First-principles data

| Formula | Symmetry | Functional | Cohesion energy [eV atom⁻¹] |
|---|---|---|---|
| gamma-Ag2WO4 | Fd-3m | DFT (r2SCAN) | 4.96 |